At the transition-state theory on optB88-vdW//r2SCAN+rVV10 level, the reaction [C2H2N3]* + Mo(CO)6 → [C2H2N3]Mo(CO)5* + CO at a full inhibitor layer of 1,2,4-triazole (bound by triazole → C2H2N3* + ½ H2; 5.6 per nm²), less one molecule per cell, on bare TiN(100) (1.78 nm² cell, gas at 10 Pa) (remark: not checked against measurements; from a constrained structure, not a true saddle; with estimated vibrations) shows a lg(r_net / s⁻¹) per site, competing pathways excluded, T = 150 °C of -8.2, a lg(r_net / s⁻¹) per site, competing pathways excluded, T = 250 °C of -7.0 and a lg(r_net / s⁻¹) per site, competing pathways excluded, T = 350 °C of -6.2. At the transition-state theory on r2SCAN+rVV10 level, the reaction [C6H5O]* + HfCl4 → Cl* + [C6H5O]HfCl3 at a full inhibitor layer of phenol (bound by phenol → C6H5O* + ½ H2; 4.7 per nm²) on clean Cu(111) surface (1.48 nm² cell, gas at 10 Pa) (remark: not checked against measurements; a lower path may exist; from a constrained structure, not a true saddle; the top may be a constrained point on the way into the layer; with estimated vibrations) shows a lg(r_net / s⁻¹) per site, competing pathways excluded, T = 150 °C of -7.2, a lg(r_net / s⁻¹) per site, competing pathways excluded, T = 250 °C of -5.7 and a lg(r_net / s⁻¹) per site, competing pathways excluded, T = 350 °C of -4.7. At the transition-state theory on optB88-vdW//r2SCAN+rVV10 level, the reaction MoCl5 → MoCl4* + Cl* (opening one of the surface's Si-O bonds) on low-cristobalite SiO2(101) carrying 4.9 surface-bound OCH3 species per nm² (1.63 nm² cell, gas at 10 Pa) (remark: r2SCAN+rVV10 missed its lab check on sticking probabilities; a lower path may exist; the product can fall back, so it assumes a further step that takes 1 s; with estimated vibrations) shows a lg(r_net / s⁻¹) per site, competing pathways excluded, T = 150 °C of -27.7, a lg(r_net / s⁻¹) per site, competing pathways excluded, T = 250 °C of -25.1, a lg(r_net / s⁻¹) per site, competing pathways excluded, T = 350 °C of -23.5 and a lg(r_net / s⁻¹) per site, competing pathways excluded, T = 450 °C of -22.4. At the transition-state theory on optB88-vdW//r2SCAN+rVV10 level, the reaction Mo(cht)(CO)3 → Mo(cht)(CO)2* + CO (Mo(cht)(CO)3 = tricarbonyl(cycloheptatriene)molybdenum) on native oxide of Co metal (wurtzite CoO(0001) model, 5.7 bridging OH groups per nm²) (1.40 nm² cell, gas at 10 Pa) (remark: r2SCAN+rVV10 missed its lab check on sticking probabilities; an approximate top, which may be no true saddle; includes a rearrangement of the surface; the adsorbed molecule has a nearly broken bond; the saddle may be that of another motion; this method nearly closes the oxide's gap) shows a lg(r_net / s⁻¹) per site, competing pathways excluded, T = 150 °C of -5.2, a lg(r_net / s⁻¹) per site, competing pathways excluded, T = 250 °C of -2.0, a lg(r_net / s⁻¹) per site, competing pathways excluded, T = 350 °C of -1.5 and a lg(r_net / s⁻¹) per site, competing pathways excluded, T = 450 °C of -1.2. According to transition-state theory on optB88-vdW//r2SCAN+rVV10, the reaction C6H18NSi2* + H2 → SiMe3(NHSiMe3) + H* at a full inhibitor layer of hexamethyldisilazane (bound by SiMe3(NHSiMe3) → Si2C6H18N* + ½ H2; 1.9 per nm²) on bare Ru(0001) (1.57 nm² cell, gas at 10 Pa) (remark: r2SCAN+rVV10 missed its lab check on layers' densities and losses; a barrierless path may exist; a higher saddle may lie on the way; the loss may only thin the layer) has a lg(r_net / s⁻¹) per site, competing pathways excluded, T = 150 °C of -1.4, a lg(r_net / s⁻¹) per site, competing pathways excluded, T = 250 °C of 0.3, a lg(r_net / s⁻¹) per site, competing pathways excluded, T = 350 °C of 0.8 and a lg(r_net / s⁻¹) per site, competing pathways excluded, T = 450 °C of 1.2. According to transition-state theory on optB88-vdW//r2SCAN+rVV10, the reaction HfCl4 → HfCl3* + Cl* at a full inhibitor layer of aniline (bound by aniline → C6H6N* + ½ H2; 3.4 per nm²), less one molecule per cell, on bare WC(0001), ending in W (0.88 nm² cell, gas at 10 Pa) (remark: not checked against measurements; from a constrained structure, not a true saddle; the layer has a lower form; with estimated vibrations) has a lg(r_net / s⁻¹) per site, competing pathways excluded, T = 150 °C of 4.2, a lg(r_net / s⁻¹) per site, competing pathways excluded, T = 250 °C of 4.1 and a lg(r_net / s⁻¹) per site, competing pathways excluded, T = 350 °C of 3.8. At the transition-state theory on HSE06-D3(BJ)//r2SCAN+rVV10 level, the reaction WF5* + H2 → WHF4* + HF on amorphous Si3N4 (4.3 NH2 and 4.3 NH per nm²) with WF6 chemisorbed at a surface N-H site as N-WF5* after loss of HF (1.16 nm² cell, gas at 10 Pa) (remark: not checked against measurements; its edge-sharing tetrahedra may be unusually reactive; one patch of a glass that a learned potential made; the precursor's own reaction is doubtful; the slab has a lower form) shows a lg(r_net / s⁻¹) per site, competing pathways excluded, T = 150 °C of -10.0, a lg(r_net / s⁻¹) per site, competing pathways excluded, T = 250 °C of -7.1, a lg(r_net / s⁻¹) per site, competing pathways excluded, T = 350 °C of -5.1 and a lg(r_net / s⁻¹) per site, competing pathways excluded, T = 450 °C of -3.7. According to transition-state theory on rev-vdW-DF2//r2SCAN+rVV10, the reaction PC4H11O3* → PC4H10O2* + HO* at a full inhibitor layer of butylphosphonic acid (bound by BuPO3H2 → PC4H10O3* + ½ H2; 5.4 per nm²) on clean W(110) surface (1.48 nm² cell) (remark: r2SCAN+rVV10 missed its lab check on layers' densities and losses; an unconfirmed saddle; faster ways of decomposing weren't searched; other bonds change too; the initial surface has a lower form; the product can fall back, so it assumes a further step that takes 1 s; the products may lie far above their lowest places; with estimated vibrations) has a lg(r_net / s⁻¹) per site, competing pathways excluded, T = 150 °C of 1.2, a lg(r_net / s⁻¹) per site, competing pathways excluded, T = 250 °C of 1.0, a lg(r_net / s⁻¹) per site, competing pathways excluded, T = 350 °C of 0.8 and a lg(r_net / s⁻¹) per site, competing pathways excluded, T = 450 °C of 0.7. According to transition-state theory on r2SCAN+rVV10, the reaction Ru(tmm)(CO)3 → Ru(tmm)(CO)2* + CO (Ru(tmm)(CO)3 = tricarbonyl(trimethylenemethane)ruthenium) on amorphous HfO2 with 6.7 F per nm² (1.19 nm² cell, gas at 10 Pa) (remark: this method missed its lab check on sticking probabilities; one patch of a glass that a learned potential made; the slab has a lower form) has a lg(r_net / s⁻¹) per site, competing pathways excluded, T = 150 °C of -9.3, a lg(r_net / s⁻¹) per site, competing pathways excluded, T = 250 °C of -7.7, a lg(r_net / s⁻¹) per site, competing pathways excluded, T = 350 °C of -6.6 and a lg(r_net / s⁻¹) per site, competing pathways excluded, T = 450 °C of -5.8. According to transition-state theory on rev-vdW-DF2//r2SCAN+rVV10, the reaction Ru(EtCp)2 → C14H17Ru* + H* (by C-H scission, on the surface's metal atoms; Ru(EtCp)2 = bis(ethylcyclopentadienyl)ruthenium) at a full inhibitor layer of (dimethylamino)trimethylsilane (bound by SiMe3(NMe2) → SiC3H9* + C2H6N*; 1.1 per nm²), less one molecule per cell, on Mo(110) with a (2×1) array of threefold-coordinated O adatoms at a coverage of 0.5 ML (1.82 nm² cell, gas at 10 Pa) (remark: not checked against measurements; assumes that the H is carried off; with estimated vibrations) has a lg(r_net / s⁻¹) per site, competing pathways excluded, T = 150 °C of 1.5, a lg(r_net / s⁻¹) per site, competing pathways excluded, T = 250 °C of 1.0 and a lg(r_net / s⁻¹) per site, competing pathways excluded, T = 350 °C of 0.7. According to transition-state theory on r2SCAN+rVV10, the reaction Ru(acac)2* + H2 → RuH(acac)* + Hacac on amorphous Ta2O5 with 4.7 OH per nm², carrying the product of O-H* + Ru(acac)3 → O-Ru(acac)2* + Hacac (1.27 nm² cell, gas at 10 Pa) (remark: not checked against measurements; a higher saddle may lie on the way; a structure isn't fully relaxed; an unconfirmed saddle; from a constrained structure, not a true saddle; one patch of a glass that a learned potential made; the slab has a lower form) has a lg(r_net / s⁻¹) per site, competing pathways excluded, T = 150 °C of -7.4, a lg(r_net / s⁻¹) per site, competing pathways excluded, T = 250 °C of -4.7, a lg(r_net / s⁻¹) per site, competing pathways excluded, T = 350 °C of -3.3 and a lg(r_net / s⁻¹) per site, competing pathways excluded, T = 450 °C of -2.5. According to transition-state theory on HSE06-D3(BJ)//r2SCAN+rVV10, the reaction O-H* + MoCl5 → O-MoCl4* + HCl on GaN(0001), with OH on three in four of the top Ga atoms and H2O on the rest (1.05 nm² cell, gas at 10 Pa) (remark: r2SCAN+rVV10 missed its lab check on sticking probabilities; a higher saddle may lie on the way; a lower, reacted state exists; includes a surface proton's move; other bonds change too; the polar slab has an unscreened field; the slab has a lower form) has a lg(r_net / s⁻¹) per site, competing pathways excluded, T = 150 °C of -1.4, a lg(r_net / s⁻¹) per site, competing pathways excluded, T = 250 °C of 1.2, a lg(r_net / s⁻¹) per site, competing pathways excluded, T = 350 °C of 3.0 and a lg(r_net / s⁻¹) per site, competing pathways excluded, T = 450 °C of 3.5.